Computed values

Task: estimate the HSE06 hybrid DFT result for MgTi2O4 (P1).
Answer: calculated band-gap energy 1.80 eV

Q: What does r2SCAN meta-GGA give for Ca4RhAu (P4/mmm)?
A: The light transmittance τv of a 10 nm layer is 40 %, the hyperbolic spectral bandwidth Δ(ħω) is 0.00 eV and the average interband ε₂ between 800 and 2500 nm is 29.

Task: estimate the r2SCAN meta-GGA result for MgRuAl (I4mm).
Answer: hyperbolic spectral bandwidth Δ(ħω) 0.00 eV and average interband ε₂ between 800 and 2500 nm 13

Task: estimate the r2SCAN+U result for Ba5Ho8Mn4O21 (I4/m).
Answer: K/G 2.04, speed of sound (longitudinal) 5.21 km s⁻¹, transverse acoustic velocity 2.84 km s⁻¹, vm 3.16 km s⁻¹, ΘD 388 K and minimum phonon thermal conductivity 1.0 W/m·K